Calculated properties

Task: estimate the r2SCAN result for tetragonal VTi2Sr3N6 [#129].
Answer: shear modulus G 52 GPa and E-modulus 138 GPa

Q: What does r2SCAN+U give for orthorhombic Mn2CoZnMgLiO8 [#31]?
A: The shear modulus G is 80 GPa and the E-modulus is 206 GPa.